First-principles data

When the reaction O-H* + Hf(OiPr)4 → O-Hf(OiPr)3* + iPrOH (Hf(OiPr)4 = tetraisopropoxohafnium) at a full inhibitor layer of bis(dimethylamino)dimethylsilane (bound by SiMe2(NMe2)2 + H* → SiC4H12N* + C2H7N; 1.7 per nm²) on amorphous HfO2 with 6.7 OH per nm² (1.19 nm² cell, gas at 10 Pa) is calculated with transition-state theory on ωB97M-V//r2SCAN+rVV10 (remark: not checked against measurements; a surface atom is drawn up, over an unknown barrier; crowded by its periodic images; from a constrained structure, not a true saddle; one patch of a glass that a learned potential made; the top may be a constrained point on the way into the layer; with estimated vibrations), the Arrhenius activation energy at 250 °C, relative to the adsorbed state is 1.32 eV and the base-10 logarithm of the unimolecular rate constant from the adsorbed state in s⁻¹ at 250 °C is -1.5.
We ran transition-state theory on optB88-vdW//r2SCAN+rVV10 on the reaction O-H* + Co(iPr-amd)2 → O-Co(iPr-amd)* + HiPr-amd (Co(iPr-amd)2 = bis(N,N'-diisopropylacetamidinato)cobalt) on methylated amorphous SiO2 (a model of SiOCH), with 2.8 Si-CH3 and 1.4 OH per nm² (1.45 nm² cell, gas at 10 Pa) (remark: r2SCAN+rVV10 missed its lab check on sticking probabilities; one patch of a glass that a learned potential made; the slab may have a lower form) and found that its Arrhenius activation energy at 250 °C, relative to the adsorbed state is 0.16 eV, its base-10 logarithm of the unimolecular rate constant from the adsorbed state in s⁻¹ at 250 °C is 10.2, its decadic logarithm of the reverse reaction rate constant, k in s⁻¹, at 250 °C is 6.9 and its log10 of the reactive sticking probability at 250 °C is 0.0.
When the reaction Ru(acac)3 → C15H20O6Ru* + H* (by C-H scission; Ru(acac)3 = tris(acetylacetonato)ruthenium) on clean Cu(111) (1.48 nm² supercell, gas pressure 10 Pa) is calculated with transition-state theory on r2SCAN+rVV10 (remark: this method missed its lab check on sticking probabilities; a lower, reacted state exists; with estimated vibrations), the Arrhenius activation energy at 250 °C, relative to the adsorbed state is 0.70 eV, the log10(A / s⁻¹) for the reaction from the adsorbed state at 250 °C is 12.6, the base-10 logarithm of the unimolecular rate constant from the adsorbed state in s⁻¹ at 250 °C is 5.9, the decadic logarithm of the reverse reaction rate constant, k in s⁻¹, at 250 °C is 2.4 and the log10 of the reactive sticking probability at 250 °C is -3.9.